Computed values

Crystal; System; Functional; Magnetic moment within the O's atomic spheres (at 92.49 fs) [μB]; Magnetic moment within the O's atomic spheres (at 128.42 fs) [μB]
α-cristobalite SiO2(101) with 4.9 F per nm²; recoil ejection of O from the surface, kick along the outward normal to the O atom, which has 2 O-Si bonds to the surface and lies 1.42 Å below the highest atom, 1.63 nm² cell at 0 K, one trajectory after a recoil of 11.92 eV; r2SCAN molecular dynamics; 1.57; 1.57